AM05 predicts that rutile TiO2 (P42/mnm) (+1.8% shear strain between [110] and [001]) (remark: doubtful) has an effective mass of electrons of 0.82 mₑ. In experiments on unstrained TiO2 (anatase, I41/amd), the electron mass is 1 m_e (approximate).
PBEsol gives Cu2Se (Pn-3m) (at 4.5 GPa) an effective mass of electrons of 0.23 mₑ.
PBEsol+U predicts that LiLaV2O7 (I-4m2) has an effective mass of electrons of 0.51 mₑ.
PBE gives ordered Ga0.8Al0.2As (Cm) (+2% uniaxial strain along [010], other dimensions held) (remark: doubtful: the gap is so narrow that the bands may be inverted) an effective mass of electrons of 0.02 mₑ.
MS2 predicts that a 2D sheet of SnSSe (+0.75% uniaxial strain in its plane, at right angles to a shortest lattice vector) has an effective mass of electrons of 0.37 mₑ.
LDA gives rock-salt BaO (Fm-3m) (at 1 GPa) an effective mass of electrons of 0.45 mₑ. When BaO (phase not stated) at ambient pressure is measured, the electron mass is 0.86 m_e (500 to 700 K, polaron, Hall mobility).
r2SCAN+D4 predicts that CaBeO4 (P21/c) has an effective mass of electrons of 1.36 mₑ.
PBE gives ScAuC (P63mc) an effective mass of electrons of 0.26 mₑ.